Computed values

| formula | symmetry | theory | energy of mixing from SnSi3 and SnGe3 in the R3m structure [meV/atom] |
|---|---|---|---|
| SnSiGe2 | Cm | MACE-MPA-0 (machine-learned potential) | 13.61 |